DFT results

- Q³ α-cristobalite SiO2(101) surface (4.9 SiOH nm⁻²), band of the bend of OH bonded to Si (mixed with the Si-O stretch of OH bonded to Si; the 4th highest in wavenumber of 4 such; one mode per cell) at the reacting site after the step O-H* + Si(nPr)(OMe)3 → O-Si(nPr)(OMe)2* + MeOH, 1.6 nm² cell: rev-vdW-DF2 (remark: not checked against measurements; the product may have lower forms) infrared intensity (per cell, field normal to the surface) 0.5 km/mol